Calculated properties

non-crystalline InGaZnO4, Ga atom (neighbours O at 1.82, 1.85, 1.85 and 1.88 Å; nearest metal Zn at 2.82 Å), defect-free, quenched sample 6 by DFT-r2SCAN (remark: not checked against measurements; a learned potential made the glass) -> Ga 1s BE shift (initial state only) vs. mean Ga BE of the defect-free film 0.16 eV